First-principles data

We ran r2SCAN ΔSCF on a Zn atom (neighbours O at 1.85, 1.92, 1.99 and 2.11 Å; nearest metal Zn at 2.72 Å) in amorphous mixed oxide of indium, gallium and zinc in the atomic proportions 2:3:1 (pristine, quenched model 6) (remark: not checked against measurements; a learned potential made the glass) and found that its zinc 2p core-level binding energy minus its mean value in the film without defects is -0.04 eV.
We ran HSE06 ΔSCF on r2SCAN geometries on a Zn atom (neighbours O at 1.99, 2.08, 2.11 and 2.20 Å; H at 1.62 Å; nearest metal Zn at 3.05 Å; 1.62 Å from the defect) at an O vacancy holding two H (charge 0; as two H on metals; the missing O was bonded to 1 In and 3 Zn; nearest metals Zn at 1.8 Å, In at 1.8 Å, Zn at 2.2 Å, Zn at 2.7 Å and In at 3.2 Å) in amorphous In-Zn-O with In:Zn = 1:2 (remark: not checked against measurements; a learned potential made the glass) and found that its zinc 2p core-level binding energy minus its mean value in the film without defects is -0.04 eV.
When a Zn atom (with a share of the trapped electrons; neighbours O at 1.94, 1.96 and 2.06 Å; nearest metal In at 2.65 Å; 4.12 Å from the defect) at interstitial H (charge -1; as a hydroxyl; nearest metals In at 2.5 Å, In at 2.6 Å, In at 2.6 Å, In at 2.8 Å and In at 2.9 Å) in amorphous In-Zn-O with In:Zn = 5:1 is calculated with r2SCAN ΔSCF (remark: not checked against measurements; a learned potential made the glass; it may ionize in a larger cell; metals trap two of the electrons, and in HSE06 such forms are almost never as stable as charge +1; without the cell's charged background, about 0.2 eV higher per unit of positive charge), the zinc 2p core-level binding energy minus its mean value in the film without defects is -0.14 eV.
When a Zn atom (neighbours O at 1.92, 2.06 and 2.13 Å; H at 1.56 Å; nearest metal Ga at 2.93 Å; 1.56 Å from the defect) at interstitial H (charge -1; as H on metal; nearest metals Zn at 1.6 Å, In at 2.4 Å, Ga at 2.9 Å, In at 3.0 Å and In at 3.0 Å) in amorphous mixed oxide of indium, gallium and zinc in the atomic proportions 4:1:1 is calculated with r2SCAN ΔSCF (remark: not checked against measurements; a learned potential made the glass; usually not the lowest form at this charge; without the cell's charged background, about 0.2 eV higher per unit of positive charge), the zinc 2p core-level binding energy minus its mean value in the film without defects is -0.17 eV.